Computed values

compound & system & method & minimum Pt–Se interatomic distance in charge state +1 [Å] & displacement of Pt from the lattice site in charge state +1 [Å] & minimum Pt–Se interatomic distance in charge state 0 [Å] & displacement of Pt from the lattice site in charge state 0 [Å] & minimum Pt–Se interatomic distance in charge state -1 [Å] & displacement of Pt from the lattice site in charge state -1 [Å] \\
\hline
2H-MoSe$_{2}$ & Pt$_\text{Mo}$ & DD-RSH-CAM & 2.42 & 0.57 & 2.42 & 0.63 & 2.42 & 0.67 \\